a (0001)-oriented HfGe2 surface (space group P6_222) (film thickness 16.3 Å) was studied in HSEsol, where its calculated band gap equals 0.00 eV. In experiments on bulk HfGe2 (Cmcm), the band gap is 0 eV (a metal, no gap). HgIn2PbCl4 (space group C2/m) was studied in PET-OMat-S (machine-learned potential) (remark: without LO-TO splitting), where its highest zone-center phonon frequency equals 182 cm⁻¹. Ti2AlC MAX phase (space group P6_3/mmc) was studied in r2SCAN+rVV10, where its calculated band gap equals 0.00 eV. Experiment gives it a band gap of 0 eV (MAX phase, a metal, no gap). Zr4AsSe3S2 (space group C2/m) was studied in PBEsol, where its formation energy equals -1.42 eV per atom. a (11-20)-oriented V4AuC2S surface (space group P-6m2) (film thickness 6.0 Å) was studied in r2SCAN+D3(BJ)-ATM, where its surface energy equals 2.53 J/m². Within BEEF-vdW, the (110) surface of TiTaMn (space group I4mm) (10.7 Å film) is found to have a work function of 4.59 eV. Within mBEEF, a (11-20)-oriented GdTlTe2 surface (space group R-3m) (film thickness 8.8 Å) is found to have a surface energy of 0.41 J/m². Substitutional platinum on the copper site (Pt_Cu) in UCu2As2 (space group P-3m1) (1 out of 12) was studied in PBEsol, where its substitution energy equals -0.28 eV. B4PAsSb2 (space group R3m) was studied in PBEsol+SOC, where its calculated widest gap near the Fermi level equals 0.376 eV and its calculated gap between filled and empty levels equals 0.376 eV. Within HSE06, a (100)-oriented MgAg2GeO4 surface (space group I-4) (film thickness 5.0 Å) is found to have an electron affinity of 3.94 eV. Nb5Ru (space group P4/mmm) was studied in r2SCAN+D3(BJ), where its formation energy equals -0.16 eV per atom. Within r2SCAN+SOC, a neutral vacant rhodium site (Va_Rh) (site 1 of 3) in La2Rh4CuSn3 (space group P-4m2) (30-atom simulation cell, with respect to the elemental phases) (remark: doubtful: it includes the strain energy of another functional's geometry) is found to have a formation energy of 1.33 eV. a (11-20)-oriented Ra2AsI surface (space group R-3m) (film thickness 7.4 Å) was studied in r2SCAN, where its calculated band gap equals 0.56 eV. Within r2SCAN+SOC, Pt4Ag5 (space group I4/mmm) is found to have a density of states within about 0.2 eV of the Fermi level of 0.562 states/eV per atom. Within r2SCAN, the (110) surface of Ni3InAl2 (space group P4/mmm) (8.3 Å film) is found to have a surface energy of 1.45 J/m². CuAu3In5Sn3 (space group Cm) was studied in PBEsol, where its density of states within about 0.4 eV of the Fermi level equals 0.337 states/eV per atom and its energy of mixing from Au4In5Sn3 and Cu4In5Sn3 in the I-42m structure equals 4.447 meV/atom.